Computed values

At the r2SCAN level, ordered BaIn2Ga1.5Al0.5 in #115 shows a unscreened plasma energy of free electrons of 3.53 eV, a least unscreened plasma energy over polarisations of 2.31 eV, a lowest plasmon of 11.21 eV, a sunlight absorbed by an opaque piece of 38 %, a daylight through a 10 nm film of 15 % and a width of hyperbolic range of 0.10 eV.
At the r2SCAN level, ScNbC in Pmmn shows a unscreened plasma energy of free electrons of 3.26 eV, a least unscreened plasma energy over polarisations of 1.66 eV, a lowest plasmon of 17.15 eV, a plasmonic quality −ε1/ε2 at 633 nm of 0.13, a sunlight absorbed by an opaque piece of 48 % and a daylight through a 10 nm film of 36 %.
At the r2SCAN level, SrLaGa3 in #63 shows a unscreened plasma energy of free electrons of 2.68 eV, a least unscreened plasma energy over polarisations of 1.20 eV, a lowest plasmon of 12.25 eV, a sunlight absorbed by an opaque piece of 51 %, a daylight through a 10 nm film of 28 % and a width of hyperbolic range of 0.00 eV.
According to r2SCAN, Hf2PdSi2 in #127 has a unscreened plasma energy of free electrons of 2.82 eV, a least unscreened plasma energy over polarisations of 2.61 eV, a lowest plasmon of 18.92 eV, a sunlight absorbed by an opaque piece of 48 %, a daylight through a 10 nm film of 27 % and a width of hyperbolic range of 0.00 eV.
At the r2SCAN level, Sc2Pt9Ge in #123 shows a unscreened plasma energy of free electrons of 3.60 eV, a least unscreened plasma energy over polarisations of 3.48 eV, a lowest plasmon of 12.70 eV, a sunlight absorbed by an opaque piece of 43 %, a daylight through a 10 nm film of 13 % and a width of hyperbolic range of 0.00 eV.
At the r2SCAN level, Sr2Mg2Al15 in R-3m shows a unscreened plasma energy of free electrons of 5.02 eV, a least unscreened plasma energy over polarisations of 4.74 eV, a lowest plasmon of 13.68 eV, a plasmonic quality −ε1/ε2 at 633 nm of 0.91, a sunlight absorbed by an opaque piece of 20 % and a daylight through a 10 nm film of 12 %.
According to r2SCAN, Dy2Ni2In in #65 has a unscreened plasma energy of free electrons of 4.43 eV, a least unscreened plasma energy over polarisations of 2.75 eV, a lowest plasmon of 12.69 eV, a plasmonic quality −ε1/ε2 at 633 nm of 0.38, a sunlight absorbed by an opaque piece of 40 % and a daylight through a 10 nm film of 30 %.
According to r2SCAN, LaFeAl3 in #221 has a unscreened plasma energy of free electrons of 2.07 eV, a lowest plasmon of 14.05 eV, a sunlight absorbed by an opaque piece of 51 %, a daylight through a 10 nm film of 24 % and a mean interband ε2 from 800 to 2500 nm of 22.
According to r2SCAN+rVV10, Sn5Sb4Te in #71 has a unscreened plasma energy of free electrons of 7.65 eV, a least unscreened plasma energy over polarisations of 7.29 eV, a lowest plasmon of 14.81 eV, a plasmonic quality −ε1/ε2 at 633 nm of 0.89, a sunlight absorbed by an opaque piece of 20 % and a daylight through a 10 nm film of 13 %.
According to r2SCAN, Ta3SiS6 in #193 has a unscreened plasma energy of free electrons of 2.67 eV, a least unscreened plasma energy over polarisations of 1.36 eV, a lowest plasmon of 21.60 eV, a sunlight absorbed by an opaque piece of 64 %, a daylight through a 10 nm film of 37 % and a width of hyperbolic range of 0.00 eV.
According to r2SCAN, CoZnGa in #47 has a unscreened plasma energy of free electrons of 1.84 eV, a least unscreened plasma energy over polarisations of 1.77 eV, a lowest plasmon of 14.35 eV, a plasmonic quality −ε1/ε2 at 633 nm of 0.14, a sunlight absorbed by an opaque piece of 43 % and a daylight through a 10 nm film of 35 %.
According to r2SCAN, Ca2Zn in #140 has a unscreened plasma energy of free electrons of 4.51 eV, a least unscreened plasma energy over polarisations of 4.33 eV, a lowest plasmon of 3.61 eV, a width of clear window above plasmon of 0.00 eV, a plasmonic quality −ε1/ε2 at 633 nm of 2.8 and a sunlight absorbed by an opaque piece of 22 %.
At the r2SCAN level, Y3AgZn8 in #160 shows a unscreened plasma energy of free electrons of 3.33 eV, a least unscreened plasma energy over polarisations of 2.97 eV, a lowest plasmon of 12.19 eV, a plasmonic quality −ε1/ε2 at 633 nm of 0.49, a sunlight absorbed by an opaque piece of 34 % and a daylight through a 10 nm film of 26 %.
At the r2SCAN level, La2AgZn7 in #115 shows a unscreened plasma energy of free electrons of 4.18 eV, a least unscreened plasma energy over polarisations of 3.53 eV, a lowest plasmon of 12.17 eV, a plasmonic quality −ε1/ε2 at 633 nm of 0.60, a sunlight absorbed by an opaque piece of 32 % and a daylight through a 10 nm film of 29 %.
According to r2SCAN, AgAl8 in #139 has a unscreened plasma energy of free electrons of 9.02 eV, a least unscreened plasma energy over polarisations of 8.65 eV, a lowest plasmon of 15.75 eV, a plasmonic quality −ε1/ε2 at 633 nm of 1.3, a sunlight absorbed by an opaque piece of 12 % and a daylight through a 10 nm film of 9 %.
According to r2SCAN, SrAgGa2Ge in #44 has a unscreened plasma energy of free electrons of 4.46 eV, a least unscreened plasma energy over polarisations of 3.52 eV, a lowest plasmon of 13.18 eV, a sunlight absorbed by an opaque piece of 44 %, a daylight through a 10 nm film of 18 % and a width of hyperbolic range of 0.00 eV.
At the r2SCAN+rVV10 level, BaIn2As in #99 shows a unscreened plasma energy of free electrons of 3.24 eV, a least unscreened plasma energy over polarisations of 0.88 eV, a lowest plasmon of 11.02 eV, an interband onset of 0.62 eV, a sunlight absorbed by an opaque piece of 53 % and a daylight through a 10 nm film of 26 %.
According to r2SCAN, Ti2Bi in #139 has a unscreened plasma energy of free electrons of 2.78 eV, a least unscreened plasma energy over polarisations of 2.54 eV, a lowest plasmon of 17.38 eV, a sunlight absorbed by an opaque piece of 45 %, a daylight through a 10 nm film of 17 % and a width of hyperbolic range of 0.00 eV.
At the r2SCAN level, Y3Rh2B2N3 in #139 shows a unscreened plasma energy of free electrons of 3.09 eV, a least unscreened plasma energy over polarisations of 2.74 eV, a lowest plasmon of 12.31 eV, a sunlight absorbed by an opaque piece of 57 %, a daylight through a 10 nm film of 49 % and a width of hyperbolic range of 0.00 eV.
At the r2SCAN level, Sc2CoPd in Fm-3m shows a unscreened plasma energy of free electrons of 4.30 eV, a lowest plasmon of 11.75 eV, a plasmonic quality −ε1/ε2 at 633 nm of 0.32, a sunlight absorbed by an opaque piece of 44 %, a daylight through a 10 nm film of 37 % and a mean interband ε2 from 800 to 2500 nm of 27.
At the r2SCAN level, Sc2Ir6C in Fm-3m shows a unscreened plasma energy of free electrons of 4.88 eV, a lowest plasmon of 14.12 eV, a sunlight absorbed by an opaque piece of 45 %, a daylight through a 10 nm film of 16 % and a mean interband ε2 from 800 to 2500 nm of 24.
At the r2SCAN level, Y2CoPdGe4 in Amm2 shows a unscreened plasma energy of free electrons of 4.50 eV, a least unscreened plasma energy over polarisations of 2.79 eV, a lowest plasmon of 15.68 eV, a sunlight absorbed by an opaque piece of 45 %, a daylight through a 10 nm film of 29 % and a width of hyperbolic range of 0.00 eV.
At the r2SCAN level, MgAg2Ga in #194 shows a unscreened plasma energy of free electrons of 6.76 eV, a least unscreened plasma energy over polarisations of 4.94 eV, a lowest plasmon of 10.49 eV, a plasmonic quality −ε1/ε2 at 633 nm of 0.46, a sunlight absorbed by an opaque piece of 30 % and a daylight through a 10 nm film of 23 %.
According to r2SCAN, Ag6ZnAl in #187 has a unscreened plasma energy of free electrons of 7.37 eV, a least unscreened plasma energy over polarisations of 6.80 eV, a plasmonic quality −ε1/ε2 at 633 nm of 3.3, a sunlight absorbed by an opaque piece of 16 %, a daylight through a 10 nm film of 42 % and a width of hyperbolic range of 0.00 eV.
At the r2SCAN level, ScCoCuSi2 in #119 shows a unscreened plasma energy of free electrons of 4.33 eV, a least unscreened plasma energy over polarisations of 3.99 eV, a lowest plasmon of 17.88 eV, a plasmonic quality −ε1/ε2 at 633 nm of 0.08, a sunlight absorbed by an opaque piece of 46 % and a daylight through a 10 nm film of 32 %.
At the r2SCAN+U level, CuPd2PtO6 in Cmmm shows a unscreened plasma energy of free electrons of 1.73 eV, a least unscreened plasma energy over polarisations of 0.69 eV, a lowest plasmon of 8.44 eV, a sunlight absorbed by an opaque piece of 57 %, a daylight through a 10 nm film of 30 % and a width of hyperbolic range of 0.18 eV.
At the r2SCAN level, Sc4AlSnN2 in P-6m2 shows a unscreened plasma energy of free electrons of 3.88 eV, a least unscreened plasma energy over polarisations of 1.61 eV, a lowest plasmon of 13.23 eV, a plasmonic quality −ε1/ε2 at 633 nm of 0.00, a sunlight absorbed by an opaque piece of 46 % and a daylight through a 10 nm film of 36 %.
At the r2SCAN level, Ca3Ni4In2 in #12 shows a unscreened plasma energy of free electrons of 4.11 eV, a least unscreened plasma energy over polarisations of 2.68 eV, a lowest plasmon of 11.16 eV, a plasmonic quality −ε1/ε2 at 633 nm of 0.34, a sunlight absorbed by an opaque piece of 40 % and a daylight through a 10 nm film of 35 %.
At the r2SCAN level, La3Ir2Zn4 in #12 shows a unscreened plasma energy of free electrons of 3.69 eV, a least unscreened plasma energy over polarisations of 3.14 eV, a lowest plasmon of 12.78 eV, a plasmonic quality −ε1/ε2 at 633 nm of 0.26, a sunlight absorbed by an opaque piece of 39 % and a daylight through a 10 nm film of 30 %.
According to r2SCAN, LaHg2 in P6/mmm has a unscreened plasma energy of free electrons of 4.71 eV, a least unscreened plasma energy over polarisations of 4.03 eV, a lowest plasmon of 6.76 eV, a plasmonic quality −ε1/ε2 at 633 nm of 0.66, a sunlight absorbed by an opaque piece of 39 % and a daylight through a 10 nm film of 32 %.
At the r2SCAN level, YPt2Ga3 in #191 shows a unscreened plasma energy of free electrons of 5.66 eV, a least unscreened plasma energy over polarisations of 5.51 eV, a lowest plasmon of 15.27 eV, a plasmonic quality −ε1/ε2 at 633 nm of 0.19, a sunlight absorbed by an opaque piece of 39 % and a daylight through a 10 nm film of 37 %.
According to r2SCAN, SrMgIn11 in #12 has a unscreened plasma energy of free electrons of 5.48 eV, a least unscreened plasma energy over polarisations of 5.38 eV, a lowest plasmon of 10.89 eV, a plasmonic quality −ε1/ε2 at 633 nm of 1.4, a sunlight absorbed by an opaque piece of 16 % and a daylight through a 10 nm film of 14 %.